Compound; Symmetry; Theory; Electron density-of-states effective mass [m0]; Minimum directional electron effective mass [m0]; Heaviest principal electron mass [m0]; CB to CB+1 separation ΔE at the CBM k-point [eV]; Hole density-of-states effective mass [m0]; Smallest principal effective mass of holes [m0]
HfSb2O6; P3; r2SCAN+rVV10; 1.19; 0.64; 0.77; 1.73; 0.64; 0.44